Crystal	System	Functional	Remark	Initial-state O 1s binding energy shift due to the defect, for a single atom 1.6 Å from the defect centre [eV]	Initial-state Ga 2p binding energy shift due to the defect, for a single atom 2.0 Å from the defect centre [eV]	Initial-state Zn 2p binding energy shift due to the defect, for a single atom 2.0 Å from the defect centre [eV]	Initial-state Zn 2p binding energy shift due to the defect, for a single atom 2.1 Å from the defect centre [eV]	Change in O 1s binding energy on introducing the defect (initial-state model, single atom, lower in value of 2 kinds of site 2.6 Å from the defect centre) [eV]	Initial-state O 1s core-level shift (CLS) in binding energy due to the defect for a single atom at 2.6 Å from its centre (higher in value of 2 inequivalent sites there) [eV]
amorphous Al2O3 on amorphous InGaZn4O7	N on O's site with added H (charge 0; 6.8 Å into the amorphous InGaZn4O7 from the interface; nearest its centre are H at 1.4 Å, N at 1.4 Å and O at 1.6 Å) in a stack	PBEsol on HSE06 geometries	atoms' shifts narrowly missed their lab check; one small model of the interface; includes a wider rearrangement of the stack	0.79	-0.03	0.14	0.66	-0.35	0.07